Calculated properties

| Formula | Space group | System | Method | Remark | Result |
|---|---|---|---|---|---|
| FeCaNa₂F₇ | Ima2 | - | PBE+U | - | lattice parameter a 11.22 Å; b 7.654 Å; lattice constant c 7.921 Å |
| ordered Ge₀.₅Si₂.₅N₄ | R3̄m | - | MACE-MPA-0+D3(BJ) (machine-learned potential) | - | mean atomic volume 8.6 Å^3/atom |
| SnSi₅C₃Ge₃ | P3m1 | uniaxial strain ε = +1% along [0001] | PET-MAD-S 1.6 (machine-learned potential) | - | E_strained − E_unstrained 1.177 meV/atom; uniaxial stress (tension positive) 2.321 GPa |
| VTaP₂ | Pmm2 | - | DFT (PBE) | - | mean atomic volume 14.7 Å^3/atom |
| SnCo₂Ag | F4̄3m | - | DFT (PBEsol) | - | mean atomic volume 14.5 Å^3/atom |
| ordered AlP₀.₅Sb₀.₅ | R3m | uniaxial strain ε = -3% along [0001] | PET-MAD-S 1.6+D3(BJ) (machine-learned potential) | - | mean atomic volume 24.1 Å^3/atom |
| Sb4STe5 | Pm | -1.5% uniaxial strain along [001] | PBE+D3(BJ) | - | lattice parameter a 7.295 Å; b 4.232 Å; lattice constant c 10.02 Å; calculated density 6.384 g/cm^3; average nearest-neighbor distance 2.911 Å; d_min(Te–first shell) 2.974 Å |
| PbSn₂Si | R3m | uniaxial strain ε = -2% along [0001] | r2SCAN meta-GGA | - | lattice parameter a 4.542 Å; lattice constant c 21.72 Å; calculated density 6.070 g/cm^3; average nearest-neighbor distance 2.676 Å; d_min(Pb–first shell) 2.739 Å; maximum first-shell bond length around lead 2.889 Å |
| SnMgO₂ | Pmm2 | - | PET-MAD-S 1.6 (machine-learned potential) | - | mean atomic volume 18.0 Å^3/atom |
| Ti3N2O3 | Cmc21 | +0.8% biaxial strain in the (001) plane | DFT (PBE) | - | mean atomic volume 11.8 Å^3/atom |
| ordered Cd₀.₈Hg₀.₂Te | Cm | - | vdW-DF-C09 | - | m_h* (harmonic average over directions) 0.108 m_e |
| Ti₂BiLuO₆ | P4/mmm | - | DFT (PBE) | doubtful: it includes the strain energy of another functional's geometry | formation enthalpy -2.45 eV/atom |
| Al₃In₂P₂As₃ | R3m | - | PBEsol+D3 | - | theoretical lowest direct bandgap 0.971 eV |
| HfSSe | R3m | - | DFT (PBEsol) | - | theoretical lowest direct bandgap 0.916 eV |
| SnGeSe4 | C2 | - | DFT-LDA | doubtful | N(E) within ~0.4 eV of E_F 0.283 states/eV per atom |
| AlGa₃In₂As₆ | P3m1 | - | CHGNet 0.3.0 (machine-learned potential) | - | mean atomic volume 25.6 Å^3/atom |